Calculated properties

With GGA-PBEsol, we obtain for a nanosheet of VSe2 (remark: doubtful) a net spin moment of 0.20 μ_B/atom.

Calculations on triclinic NaTaOH3 in P-1 with PET-OMat-S (machine-learned potential) (remark: without LO-TO splitting) yield a highest-frequency Γ mode without LO–TO splitting of 1736 cm-1.

Calculations on MgPb2S2Se in Imm2 with GGA-PBE yield a formation energy per atom of -0.77 eV atom⁻¹.

With r²SCAN, we obtain for tetragonal HfZrSi2S8 in I-4m2 a directionally averaged hole effective mass (harmonic mean) of 0.983 m_0.

Calculations on trigonal MoReS2Se2 in P3m1 with r²SCAN (remark: doubtful: it includes the strain energy of another functional's geometry) yield a formation energy per atom of -0.55 eV atom⁻¹.

With HSE, we obtain for monoclinic GeSi2O6 in C2 (+3.6% (010) biaxial strain) a calculated band gap of 6.10 eV.

With optB88-vdW, we obtain for monoclinic Hf2Ta3WC6 in Cm a DOS within ~0.4 eV of E_F of 0.320 states/eV per atom.

Calculations on a nanosheet of TaSnS2Se2 with DFT-LDA yield a DOS within ~0.2 eV of E_F of 0.407 states/eV per atom.

Calculations on HfNbNO3 in P21 (-0.5% biaxial strain in the (001) plane) with r²SCAN yield a directionally averaged hole effective mass (harmonic mean) of 1.531 m_0, an energy difference ΔE with respect to the unstrained lattice of 0.912 meV per atom and a mean in-plane stress σ_∥ (positive = tensile) of -2.345 GPa.

With GGA-PBEsol, we obtain for rhombohedral InAlO3 in R32 (+0.5% (0001) biaxial strain) a calculated band gap of 2.43 eV.

Calculations on monoclinic GeSiO4 in P2_1/c with RPBE yield a CBM effective mass of 0.35 m_0.

Calculations on orthorhombic ZrMoPI in Pmm2 with PBE+D3(BJ) yield a lattice parameter along the a axis of 3.392 Å, a unit-cell edge length b of 3.549 Å, a c lattice constant of 6.805 Å, a ρ of 6.994 g/cm³ and a ⟨d_NN⟩ of 2.641 Å.